Simulation summary

tetragonal Al2 Se5 (I4/m, #87) by HISS -> calculated minimum direct band gap 2.833 eV
orthorhombic Bi2 O5 Zr1 (Cmc21, #36) by HSE06 hybrid DFT -> calculated minimum direct band gap 3.874 eV
tetragonal sodium bisulfide (I4/m, #87), +1.2% (001) biaxial strain by PBE0 -> calculated minimum direct band gap 4.667 eV
monoclinic Al2 Ga3 N4 P1 (Cm, #8) by MS1 -> calculated minimum direct band gap 0.848 eV
orthorhombic Cs1 Fr3 H4 Pt2 (Amm2, #38), +3% (100) biaxial strain by HSE06 hybrid DFT -> calculated minimum direct band gap 2.033 eV
trigonal magnesia (P3m1, #156) by revPBE0 -> calculated minimum direct band gap 6.035 eV; vs measured: MgO (magnesia, Fm-3m): band gap 7.8 eV
In5AlP4As2 (P3m1), +2.4% biaxial strain in the (0001) plane, other dimensions held by SCAN -> calculated minimum direct band gap 0.594 eV
Sr2PtSe (P4/mmm) by TASK -> calculated minimum direct band gap 2.199 eV
trigonal As1 Cl1 Se1 (P3m1, #156), at a pressure of 2 GPa by rVV10 -> calculated minimum direct band gap 0.898 eV
tetragonal Au1 La2 Li1 O2 Te2 (P-4m2, #115), +1.5% (001) biaxial strain by r2SCAN+D3(BJ) -> calculated minimum direct band gap 1.719 eV
orthorhombic Ba1 N8 O1 Si6 (Imm2, #44) by HSE06 hybrid DFT -> calculated minimum direct band gap 5.720 eV
rhombohedral Br6 Pb2 Sn1 (R-3m, #166) by rSCAN -> calculated minimum direct band gap 2.585 eV
orthorhombic Pt1 Se4 Sn1 (Imma, #74) by HSE06 hybrid DFT -> calculated minimum direct band gap 1.067 eV
trigonal Ca1 Mg2 Sb2 (P-3m1, #164) by HSE06 hybrid DFT -> calculated minimum direct band gap 2.053 eV
tetragonal Be1 O2 Rb2 (I4/mmm, #139) by HSEsol -> calculated minimum direct band gap 4.088 eV, directional harmonic mean hole mass ⟨1/mh*⟩⁻¹ 2.034 m₀
SiC (P42/mnm) by MGGAC -> calculated minimum direct band gap 3.787 eV; vs measured: SiC (3C, F-43m): smallest direct gap 5.8 eV (X5v-X1c critical point transition, assigned with band calculation, reflectivity)
trigonal Ge1 S1 Sb4 Te6 (P-3m1, #164) by rVV10 -> calculated minimum direct band gap 0.194 eV
Al6PAs5 (P-4m2), at 3 GPa by HSE06 hybrid DFT -> calculated minimum direct band gap 2.056 eV
monoclinic Hg4 Mg2 S1 Se5 (Cm, #8) by DFT-LDA (remark: doubtful: the gap is so narrow that the bands may be crossed or inverted) -> calculated minimum direct band gap 0.098 eV
cubic Ge1 Li1 Ru1 Ta1 (F-43m, #216) by r2SCAN meta-GGA -> calculated minimum direct band gap 1.848 eV
tetragonal Be1 Te4 Zn3 (I-42m, #121), +2% (001) biaxial strain by DFT-LDA -> calculated minimum direct band gap 1.370 eV
orthorhombic Be1 Se1 Te4 Zn4 (Imm2, #44) by r2SCAN meta-GGA -> calculated minimum direct band gap 1.898 eV
monoclinic Cu2 Mg1 Se1 Si1 Te3 (Cm, #8), +2.25% biaxial (001) strain at constant perpendicular cell length by HSE06 hybrid DFT -> calculated minimum direct band gap 1.511 eV, strain energy per atom 9.192 meV per atom, average in-plane stress (tensile positive) 2.349 GPa
Ga3BN3P (P3m1) by B3PW91 -> calculated minimum direct band gap 1.825 eV